Calculated properties

compound; symmetry; system; functional; remark; result
aqueous cleavage of the Si-O bond of Si(C(CH3)3)(CH3)2-OSiH3 (a cluster model of a silylated oxide or low-k film) by acid hydrolysis with H3O⁺; -; 3 further explicit waters, etchant at 1 mol/L, direct path with no adduct; ωB97M-V/SMD//B3LYP-D4; "this method missed its lab check; probably too high, as the hydronium must stay beside the bond"; "in vacuo electronic energy contribution to the free energy of activation at 25 °C -1.9 kJ mol⁻¹; implicit solvation contribution to the free energy barrier at 25 °C 45.4 kJ mol⁻¹; vibrational zero-point term in the activation Gibbs energy at T = 25 °C 10.6 kJ mol⁻¹; thermal contribution to the activation enthalpy (excluding zero-point energy) at 25 °C -0.9 kJ mol⁻¹; -TΔS term in the Gibbs free energy barrier at 25 °C 55.8 kJ mol⁻¹"
RhSi; Pnma; Nb migration by the vacancy mechanism, on Rh's site, paired with a vacancy of Rh, axes b < a < c, rich limits set by the pure elements or spontaneous vacancies, ignoring other compounds; optB86b-vdW on r2SCAN geometries; "the same calculation in r2SCAN missed its lab check; may not be converged with the cell's size; an upper bound; diffusion in real samples may be far faster"; "activation energy of diffusion with equilibrium vacancies, Rh-rich 5.10 eV; activation energy of diffusion with equilibrium vacancies, Si-rich 3.53 eV"
Rh2Si; Pnma; Co2Si-type structure, axes b < a < c, in shear on (010) along [001], other stresses relaxed; DFT (PBEsol); "the same calculation in r2SCAN missed its lab check; the functionals may not fail in the same way"; theoretical strength in shear τth (first local maximum of the Cauchy stress) 11.0 GPa
θ-TaN(0001), with a full layer of NH in the places of the next N; -; "surface N atom (bonded to 3 Ta, and to Ta of the adsorbate; 0.1 Å above the adsorbate-free surface's top heavy atom) beside the adsorbed product of the step N-TaCl4* + H → N-TaCl3* + HCl (earlier: TaCl5 binds at N-H and loses Cl as HCl), coverage 1.12 per nm²"; RPBE ΔSCF on r2SCAN+rVV10 geometries; "its lab check passed, but had no case like this; an idealized termination; the program warned about the relaxation's electronic state; the slab is probably too thin, so it may be 0.4 eV off; the product may have lower forms"; "N 1s core-level binding energy (CLBE, Fermi-level reference, aligned to one measured peak) 396.42 eV; N 1s binding energy shift relative to the substrate peak -1.60 eV"
addition MoO2Cl2(g) + H2S(g) → MoO(OH)(SH)Cl2(g); -; -; ωB97M-V//ωB97X-D3(BJ); -; "Eckart-barrier tunneling enhancement factor at the highest saddle point at 100 °C 5.9; Eckart-barrier tunneling enhancement factor at the highest saddle point at 200 °C 2.7; Eckart-barrier tunneling enhancement factor at the highest saddle point at 300 °C 1.9; Eckart-barrier tunneling enhancement factor at the highest saddle point at 400 °C 1.6"
C-substituted o-Hf0.5Zr0.5O2 (Pca2₁, polar) with C on 1.56% of anion sites and compensating vacancies on 1.56% of O sites; -; stress-free, one quasi-random Hf16Zr16CO62 cell, lowest unconstrained path found for polarization reversal in 32 formula units; r2SCAN+rVV10; not checked against measurements; activation barrier for ferroelectric switching 30.7 meV per formula unit
monoclinic zirconium dioxide; P2_1/c; zirconium self-interstitial (Zr_i), net spin 1 μB at charge +3 and 0 μB at charge +2; r2SCAN meta-GGA; "the host also self-traps holes; such values missed their lab check"; free-to-bound emission linewidth at 0 K (hole capture in charge state +2) 0.45 eV
clean m-WO3(001) surface with an adsorbed Ru_2 cluster; -; lowest form found, unreacted with the surface; r2SCAN+rVV10; "this method missed its lab check; an atom lies within the surface"; "average adatom–adatom binding energy per atom of the cluster, isolated-adatom reference (positive = attractive) 0.34 eV; adatom detachment energy (one atom, final state an isolated adatom) 0.67 eV; formation energy per atom relative to the bulk metal 2.74 eV; per-atom atomization energy of the supported cluster, to free atoms and the bare surface 3.93 eV"
monoclinic As2Se3; P21/c; Au on As's site, on the 4e site with 3 Se neighbours at a mean 2.43 Å; r2SCAN+rVV10 with HSE06 band edges; a charge may not be stable; maximum stable charge state, q_max 2 e
reaction IrCp(CO)2* → Ir(cyclo[CCHCHCHCH])(CO)2* + H* on Ir(111) precovered with 3.7 NH per nm²; -; 1.61 nm² cell; harmonic transition-state theory on optB88-vdW//rev-vdW-DF2; "the same calculation in rev-vdW-DF2 missed its lab check on clean surfaces' barriers; the layer has a lower arrangement that the search missed; the layer rearranges into a higher form than its reference, and a lower one may exist; the search may have missed a lower arrangement of the layer; may be too fast, as any rise to the separated fragments isn't counted"; log10 of the probability of reaction per impinging gas molecule at 300 °C, provided the layer does not block it 0.0
OH-terminated α-cristobalite SiO2(101) with 4.9 single Si-OH groups per nm²; -; "band of the rock of CH3 bonded to Si (the highest in wavenumber of 3 such; 3 modes per cell) at the reacting site before the step O-SiMe3* + Al2Me6 → O-Al2Me5* + SiMe4 (earlier: SiMe3(NMe2) binds at O-H and loses NMe2 as HNMe2), 1.6 nm² cell"; DFT (PBEsol); "not checked against measurements; rough, from few k-points"; in-plane infrared intensity Ix + Iy per cell 350 km/mol
tantalum diboride; P6/mmm; O at a vacancy trap on the Ta sublattice, O next to 2 B; RPBE on rescaled r2SCAN geometries; "not checked against measurements; the real crystal is probably full of vacancies, unlike this ideal one"; "binding energy of interstitial oxygen to the vacancy excluding ZPE (positive for attraction) 0.99 eV; trapping energy of interstitial oxygen at the vacancy (positive if trapping is favourable, including r2SCAN zero-point energy) 1.00 eV"